{"formula": "Al1 Cu2 Ga1 N2 Sr2", "sg": "P21/m, no. 11", "case": "2:2 superlattice", "xc": "PET-MAD-S 1.6 (machine-learned potential)", "volume [Å³ per atom]": 17.2}
{"formula": "Au1 C4 Cu1 Rb2", "sg": "P4/mmm, no. 123", "case": "1:1 superlattice", "xc": "HSE", "calculated band gap [eV]": 3.01}
{"formula": "Ag2 Al1 Ga1 O4", "sg": "P-3m1, no. 164", "case": "3:3 superlattice", "xc": "vdW-DF2", "hole mass (harmonic mean over directions) [m_e]": 1.028}
{"formula": "Co4Pt2Cu3Ni3", "sg": "Pmm2", "case": "1 + 1 superlattice", "xc": "TM", "density of states within about 0.4 eV of the Fermi level [states/eV per atom]": 1.018, "spin polarisation near the Fermi level [%]": -63.37, "largest spin moment on one atom [μB]": 1.862}
{"formula": "K1 S1 Sb1 Te1", "sg": "P21/m, no. 11", "xc": "GGA-PBEsol", "volume [Å³ per atom]": 29.9}
{"formula": "N2 Ta1 V1 Zr2", "sg": "P4mm, no. 99", "xc": "GGA-PBEsol", "calculated band gap [eV]": 0.00}
{"formula": "Ca1 O6 Sr1 Ti2", "sg": "P4/mmm, no. 123", "case": "1:1 superlattice", "xc": "HSE", "calculated band gap [eV]": 3.36}
{"formula": "Ag2 S1 Se2 Si1", "sg": "Cmc21, no. 36", "xc": "r²SCAN", "onset of strong absorption (10 per μm) [eV]": 2.337, "reflectance at 589 nm [%]": 27.10, "refractive index at 589 nm": 3.152, "extinction coefficient at 589 nm": 0.237, "refractive index at 193 nm": 2.046, "extinction coefficient at 193 nm": 1.567}
{"formula": "Ni3GaTe2", "case": "sheet, two layers, turned 180°, Te over Ga", "xc": "HSE06+D3(BJ)", "work function [eV]": 4.51}
{"formula": "Co1 Cu1 Ni1 Sn1", "sg": "Pm, no. 6", "case": "2:2 superlattice", "xc": "GGA-PBEsol", "density of states within about 0.4 eV of the Fermi level [states/eV per atom]": 0.857, "spin polarisation near the Fermi level [%]": -8.78, "largest spin moment on one atom [μB]": 0.700}
{"formula": "Al1 Mo6 Pt1", "sg": "P-4m2, no. 115", "case": "2:2 superlattice", "xc": "r²SCAN", "volume [Å³ per atom]": 15.4}
{"formula": "Au1 Zn2", "sg": "Fm-3m, no. 225", "xc": "HSEsol", "calculated band gap [eV]": 0.00}
{"formula": "Mg4Ta2Pd3Pt3", "sg": "Pmma", "case": "2 + 2 superlattice", "xc": "r2SCAN+SOC", "density of states within about 0.4 eV of the Fermi level [states/eV per atom]": 0.432}
{"formula": "Ir2SnGe", "sg": "Pmma", "case": "1 + 1 superlattice", "xc": "GGA-PBEsol", "density of states within about 0.4 eV of the Fermi level [states/eV per atom]": 0.390}
{"formula": "Ge4 Hf1 Ta4 Ti1 Zr2", "sg": "P4mm, no. 99", "case": "1:1 superlattice", "xc": "r²SCAN", "density of states within about 0.4 eV of the Fermi level [states/eV per atom]": 0.487}
{"formula": "Cd3Hg3S4Se2", "sg": "P1", "case": "1 + 1 superlattice", "xc": "r2SCAN+rVV10", "onset of strong absorption (10 per μm) [eV]": 2.034, "reflectance at 589 nm [%]": 23.73, "refractive index at 589 nm": 2.797, "extinction coefficient at 589 nm": 0.501, "refractive index at 193 nm": 1.897, "extinction coefficient at 193 nm": 1.739}